Simulation summary

Compound	Symmetry	System	Theory	Remark	Result
the gas-phase reaction BiF3 + H2O → BiF2(OH) + HF	-	-	CCSD(T)//PBE0-D3(BJ)	not checked against measurements	heat of reaction at 298 K (ΔH, negative if exothermic) 22.0 kJ mol⁻¹
the gas-phase dissociation GaF3(thf) → GaF3 + THF	-	thf: tetrahydrofuran	r2SCAN-D4//ωB97X-D3(BJ)	not checked against measurements	bond dissociation energy D_0 1.46 eV
a-Si₃N₄ with 4.3 NH₂/nm² and 4.3 NH/nm²	-	WCl5 adsorbed on a full inhibitor layer of acetic acid (bound by AcOH + NH2* → C2H3O2* + NH3; 4.3 per nm²), less one molecule per cell,, 1.16 nm² supercell, gas pressure 10 Pa	transition-state theory on r2SCAN+rVV10	not checked against measurements; one patch of a glass that a learned potential made; the slab has a lower form; with estimated vibrations	log10 of the fractional coverage of physisorbed or chemisorbed intact molecules in equilibrium with the gas at 400 °C, not counting reactions -4.2
a-In–Ga–Zn–O with cation ratio In:Ga:Zn = 3:2:1	-	Ga atom (bonded to 4 O; to 5 O without the defect; 2.28 Å from the defect) at an O vacancy holding one H (charge +1; as H on metal; the missing O was bonded to 2 In and 2 Ga; nearest metals In at 2.0 Å, Ga at 2.3 Å, In at 2.3 Å, Ga at 2.4 Å and In at 2.9 Å)	DFT (r2SCAN)	not checked against measurements; a learned potential made the glass; without the cell's charged background, about 0.2 eV higher per unit of positive charge; with the core hole its sign may differ	initial-state ΔBE(Ga 1s) vs. the Ga mean in the defect-free film 0.86 eV; change in the atom's initial-state Ga 1s binding energy on introducing the defect 0.41 eV
amorphous In-Ga oxide (In:Ga = 2:1)	-	In atom (bonded to 4 O; 3.78 Å from the defect) at interstitial H (charge -1; as H on metal; nearest metals Ga at 1.8 Å, In at 1.8 Å, In at 2.9 Å, Ga at 3.0 Å and Ga at 3.3 Å)	HSE06 on r2SCAN geometries	such values missed their lab check, which had only other elements; a learned potential made the glass; usually not the lowest form at this charge	¹¹⁵In NMR quadrupolar coupling parameter C_Q -349 MHz
a-In–Ga–Zn–O with cation ratio In:Ga:Zn = 2:2:1	-	O atom (bonded to 3 In and 1 Zn; 2.90 Å from the defect) at interstitial H (charge -1; as a hydroxyl; nearest metals Zn at 2.5 Å, In at 2.7 Å, Zn at 2.7 Å, In at 3.0 Å and Ga at 3.1 Å)	LAK on r2SCAN geometries	such values missed their lab check; a learned potential made the glass; metals trap two of the electrons, and in HSE06 such forms are almost never as stable as charge +1	NQCC C_Q for ¹⁷O 1.54 MHz
gas-phase dissociative ionization e⁻ + SiMeCl2 → SiCl2 + CH3⁺ + 2 e⁻	-	-	r2SCAN-D4//ωB97X-D3(BJ)	not checked against measurements	minimum energy thermochemically required for the reaction at 0 K 12.28 eV
hydroxylated m-HfO₂(1̄11) with terminal and bridging OH coverages of 2.3 and 2.3 nm⁻²	-	surface Hf atom (bonded to 6 O, and to F of the adsorbate; 1.9 Å below the adsorbate-free surface's top heavy atom) beside intact adsorbed SF6, adsorbate coverage of 0.76 per nm²	HSE06 ΔSCF on r2SCAN+rVV10 geometries	its lab check passed, but had no case like this; its calibration, in a metal, may not carry over; less sure for a transition metal in a compound	Hf 4f7/2 XPS peak position on a binding-energy scale zeroed at the adsorbate-free surface's vacuum level and calibrated with one measured line 21.23 eV
gaseous WF3(OH)	-	name: trifluoro(hydroxo)tungsten	ωB97M-V//ωB97X-D3(BJ)	-	weight of W-centered 5d orbitals in the relaxed anion's excess-electron orbital 80 %; weight of F-centered 2p orbitals in the relaxed anion's excess-electron orbital 14 %; RMS radius of the excess-electron orbital in the relaxed anion 1.3 Å
CoCl₂(101̄4) facet	-	reaction Co* + Cl* + HCOOH(g) → Co(HCOO)* + HCl(g) at a top Co atom (originally bonded to 5 Cl), 1.49 nm² surface cell	rev-vdW-DF2//r2SCAN+rVV10	not checked against measurements	ligand uptake energy (negative = exothermic) 0.22 eV
Si (silicon)	Fd3̄m, no. 227	N interstitial at the 90° Shockley partial dislocation, Burgers vector 1/6⟨112⟩, line along ⟨110⟩, glide plane (111), core structure: glide set, with the single-period reconstruction, one defect per 15.4 Å of line	DFT (r2SCAN)	this method missed its lab check	Eb to the dislocation (Eb > 0 attractive), EF − E_VBM = 0.08 eV 2.09 eV; Eb to the dislocation (Eb > 0 attractive), EF − E_VBM = 0.59 eV 2.39 eV
SiO₂/4H-SiC structure with polar interfaces	-	Si atom (bonded to 4 O at 1.53 to 1.69 Å; 1.5 Å from the defect's centre; 3.7 Å into the amorphous SiO2 from the interface at the Si face (0001) of 4H-SiC) at an O dangling bond (backed by one Si) (charge -1; 3.4 Å into the amorphous SiO2 from the interface at the Si face (0001) of 4H-SiC) in a stack	r2SCAN ΔSCF on HSE06 geometries	atoms' shifts narrowly missed their lab check; one small model of the interface; the frozen core made Si's shifts 12% too large in test molecules; includes this model's interface dipole	Si 2p CLS vs. the mean BE inside defect-free 4H-SiC -0.25 eV